1. cubic scandium oxide, Al_{Sc}-Zr_{Sc} associate, most stable configuration of each charge state: DD-r²SCAN (remark: the supercell may bias an open shell's anisotropy; not checked against measurements) biaxial strain coefficient of the defect formation energy ((001) plane, tensile positive), lowest value over all orientations, charge state 0 62 meV/%, biaxial strain coefficient of the defect formation energy ((001) plane, tensile positive), highest value over all orientations, charge state 0 77 meV/%, strain derivative of the defect formation energy for uniaxial stress along [110] (tensile strain positive), charge state 0, minimum over defect orientations 18 meV/%, rate of change of the formation energy with uniaxial-stress tensile strain along [110], q = 0, highest value over orientations 38 meV/%
2. third transition state in the aqueous cleavage of the Sn-O bond of SnF3-OSi(OH)3 (a cluster model of a silicate of Sn) by HF, 3 further explicit waters, etchant at 1 mol/L, a path on which the metal first binds the new group; at this point: Sn-O breaks: ωB97M-V/SMD//B3LYP-D4 Sn–O(leaving group) Wiberg bond index 0.10, partial charge on the central Sn from IAO population analysis 2.12 e, leaving-oxygen IAO charge -0.88 e